YRu<sub>3</sub>B<sub>2</sub> (yttrium ruthenium boride) [P6/mmm], neutral Ru-on-Y antisite defect (Ru<sub>Y</sub>), 36-atom cell / DFT (PBEsol) / mean outward NN displacement Δr around the defect: -0.062 Å / maximum displacement of a host atom from its unrelaxed position: 0.146 Å
Zn<sub>4</sub>SeTe<sub>3</sub> [R3m], neutral Zn vacancy (V<sub>Zn</sub>) (site 4 of 4), 32-atom cell / DFT (PBE) / mean outward NN displacement Δr around the defect: -0.162 Å / maximum displacement of a host atom from its unrelaxed position: 0.224 Å
ZrTaC<sub>2</sub> (zirconium tantalum carbide) [R-3m], neutral Ta vacancy (V<sub>Ta</sub>), 28-atom cell / r2SCAN meta-GGA / mean outward NN displacement Δr around the defect: 0.121 Å / maximum displacement of a host atom from its unrelaxed position: 0.130 Å
ZrReSi (zirconium rhenium silicide) [P31m], neutral Re vacancy (V<sub>Re</sub>), 27-atom cell / r2SCAN meta-GGA / mean outward NN displacement Δr around the defect: -0.016 Å / maximum displacement of a host atom from its unrelaxed position: 0.120 Å
YSc<sub>2</sub>N<sub>3</sub> (yttrium scandium nitride) [P-3m1], neutral Y vacancy (V<sub>Y</sub>), 36-atom cell / DFT (PBEsol) / mean outward NN displacement Δr around the defect: 0.171 Å / maximum displacement of a host atom from its unrelaxed position: 0.174 Å
SnSi<sub>2</sub>Ge<sub>3</sub> [Cm], neutral Si vacancy (V<sub>Si</sub>) (site 1 of 3), 36-atom cell / DFT (PBE) / mean outward NN displacement Δr around the defect: -0.368 Å / maximum displacement of a host atom from its unrelaxed position: 0.499 Å
Na<sub>2</sub>GaAlO<sub>4</sub> (sodium gallium aluminum oxide) [C2/m], neutral O vacancy (V<sub>O</sub>) (next to 2 Al and 1 Ga), 32-atom cell / DFT (PBEsol) / mean outward NN displacement Δr around the defect: -0.030 Å / maximum displacement of a host atom from its unrelaxed position: 0.327 Å
Fe7Ni [Cmmm], neutral Fe-on-Ni antisite, 32-atom cell / DFT (PBEsol) / mean outward NN displacement Δr around the defect: -0.016 Å / maximum displacement of a host atom from its unrelaxed position: 0.023 Å
Na2CoAlO4 [C2/m], neutral Co vacancy, 32-atom cell / DFT (PBEsol) / mean outward NN displacement Δr around the defect: 0.220 Å / maximum displacement of a host atom from its unrelaxed position: 0.239 Å
Sc<sub>2</sub>ZrAs<sub>2</sub>Se<sub>2</sub> [Pmmm], neutral Sc-on-Se antisite defect (Sc<sub>Se</sub>) (next to 2 Sc and 2 Zr), 28-atom cell / DFT-LDA / mean outward NN displacement Δr around the defect: 0.101 Å / maximum displacement of a host atom from its unrelaxed position: 0.160 Å
CrFeCoSi [F-43m], neutral Cr vacancy, 32-atom cell / DFT (PBE) (remark: doubtful) / mean outward NN displacement Δr around the defect: -0.095 Å / maximum displacement of a host atom from its unrelaxed position: 0.139 Å
Si<sub>2</sub>GeSn [R3m], neutral Ge-on-Sn antisite defect (Ge<sub>Sn</sub>), 28-atom cell / DFT (PBEsol) / mean outward NN displacement Δr around the defect: -0.134 Å / maximum displacement of a host atom from its unrelaxed position: 0.135 Å
BaSrTi<sub>2</sub>O<sub>6</sub> (barium strontium titanium oxide) [I4mm], neutral Ti vacancy (V<sub>Ti</sub>), 30-atom cell / DFT (PBEsol) / mean outward NN displacement Δr around the defect: 0.110 Å / maximum displacement of a host atom from its unrelaxed position: 0.214 Å
ZrMoN<sub>2</sub> (zirconium molybdenum nitride) [P-6m2], neutral Zr-on-Mo antisite defect (Zr<sub>Mo</sub>), 36-atom cell / DFT (PBEsol) / mean outward NN displacement Δr around the defect: 0.070 Å / maximum displacement of a host atom from its unrelaxed position: 0.071 Å
TaMoN2 [P3], neutral Ta vacancy (3-fold site), 36-atom cell / r2SCAN meta-GGA / mean outward NN displacement Δr around the defect: -0.003 Å / maximum displacement of a host atom from its unrelaxed position: 0.066 Å
MoSi<sub>3</sub>C<sub>4</sub> [P3m1], neutral Si vacancy (V<sub>Si</sub>) (site 1 of 3), 32-atom cell / DFT (PBE) / mean outward NN displacement Δr around the defect: 0.223 Å / maximum displacement of a host atom from its unrelaxed position: 0.269 Å
Al<sub>2</sub>PAs [R3m], neutral As vacancy (V<sub>As</sub>), under +1.2% of biaxial strain in the (0001) plane ({111} on the underlying cubic axes), 28-atom cell / DFT (PBEsol) / mean outward NN displacement Δr around the defect: -0.255 Å / maximum displacement of a host atom from its unrelaxed position: 0.332 Å
WMoSe<sub>2</sub>S<sub>2</sub> [P-6m2], neutral Se-on-W antisite defect (Se<sub>W</sub>), 24-atom cell / rev-vdW-DF2 / mean outward NN displacement Δr around the defect: 0.086 Å / maximum displacement of a host atom from its unrelaxed position: 0.133 Å
Mg<sub>2</sub>CdZn<sub>3</sub>Te<sub>6</sub> (magnesium cadmium zinc telluride) [P3m1], neutral Zn vacancy (V<sub>Zn</sub>) (site 1 of 3), 36-atom cell / DFT (PBEsol) / mean outward NN displacement Δr around the defect: -0.132 Å / maximum displacement of a host atom from its unrelaxed position: 0.342 Å
HfZrSe<sub>4</sub> (hafnium zirconium selenide) [I-4m2], neutral Se vacancy (V<sub>Se</sub>) (next to 1 Hf and 2 Zr), 30-atom cell / DFT (PBEsol) / mean outward NN displacement Δr around the defect: 0.347 Å / maximum displacement of a host atom from its unrelaxed position: 0.400 Å
SnGeSb<sub>4</sub>Te<sub>8</sub> [P1], neutral Te vacancy (V<sub>Te</sub>) (site 3 of 8), 28-atom cell / DFT (PBE) / mean outward NN displacement Δr around the defect: -0.018 Å / maximum displacement of a host atom from its unrelaxed position: 0.592 Å
Ga<sub>3</sub>Al<sub>3</sub>PSb<sub>5</sub> [P3m1], neutral Sb vacancy (V<sub>Sb</sub>) (site 1 of 5), 36-atom cell / DFT-LDA / mean outward NN displacement Δr around the defect: -0.574 Å / maximum displacement of a host atom from its unrelaxed position: 0.985 Å
Sr<sub>2</sub>FeH<sub>6</sub> (strontium iron hydride) [Fm-3m], neutral H vacancy (V<sub>H</sub>), 36-atom cell / r2SCAN meta-GGA / mean outward NN displacement Δr around the defect: 0.031 Å / maximum displacement of a host atom from its unrelaxed position: 0.057 Å
BaZnBO<sub>3</sub>F [P-6], neutral B vacancy (V<sub>B</sub>), 28-atom cell / DFT (PBE) / mean outward NN displacement Δr around the defect: -0.192 Å / maximum displacement of a host atom from its unrelaxed position: 1.213 Å
ZrPtS<sub>2</sub>Se<sub>2</sub> [P3m1], neutral Se-on-Pt antisite defect (Se<sub>Pt</sub>), 24-atom cell / r2SCAN+D3(BJ) / mean outward NN displacement Δr around the defect: 0.135 Å / maximum displacement of a host atom from its unrelaxed position: 0.178 Å
Al<sub>2</sub>GaAs<sub>3</sub> (aluminum gallium arsenide) [Cc], neutral Ga vacancy (V<sub>Ga</sub>), 36-atom cell / DFT (PBEsol) / mean outward NN displacement Δr around the defect: -0.215 Å / maximum displacement of a host atom from its unrelaxed position: 0.296 Å
GaAlO<sub>3</sub> (gallium aluminum oxide) [P1], neutral Al vacancy (V<sub>Al</sub>) (4-fold site), 30-atom cell / DFT (PBEsol) / mean outward NN displacement Δr around the defect: 0.173 Å / maximum displacement of a host atom from its unrelaxed position: 0.229 Å
Si<sub>4</sub>C<sub>3</sub>Ge [Amm2], neutral Si vacancy (V<sub>Si</sub>) (next to 3 C), 32-atom cell / r2SCAN meta-GGA / mean outward NN displacement Δr around the defect: 0.079 Å / maximum displacement of a host atom from its unrelaxed position: 1.825 Å
BPS<sub>4</sub> [I222], neutral P-on-S antisite defect (P<sub>S</sub>), under +2.4% of biaxial strain in the (001) plane, 36-atom cell / rev-vdW-DF2 / mean outward NN displacement Δr around the defect: -0.009 Å / maximum displacement of a host atom from its unrelaxed position: 0.077 Å
ZnSnP<sub>2</sub> (zinc tin phosphide) [P-4m2], neutral Sn vacancy (V<sub>Sn</sub>), 32-atom cell / DFT (PBE) / mean outward NN displacement Δr around the defect: -0.063 Å / maximum displacement of a host atom from its unrelaxed position: 0.064 Å
ZrSnSe4 [P-3m1], neutral Sn-on-Zr antisite, 24-atom cell / PBE+D3(BJ) / mean outward NN displacement Δr around the defect: 0.045 Å / maximum displacement of a host atom from its unrelaxed position: 0.046 Å
zinc-blende TaC, neutral Ta vacancy (V<sub>Ta</sub>), 32-atom cell / DFT (PBE) / mean outward NN displacement Δr around the defect: 0.150 Å / maximum displacement of a host atom from its unrelaxed position: 0.150 Å